formula, symmetry, functional, remark, result
Ni5InAl4(110) surface, "P4/mmm, tetragonal", DFT (r2SCAN), "on (110), nearest to Ni", DFT-r2SCAN reaction barrier for H2 dissociation starting from the free molecule and clean surface 0.18 eV
Sc6CN2(20-1) surface, "C2/m, monoclinic", DFT (r2SCAN), "on (20−1), nearest to Sc", DFT-r2SCAN reaction barrier for H2 dissociation starting from the free molecule and clean surface 0.2 eV; r²SCAN transition state energy for dissociative chemisorption of H2 0.20 eV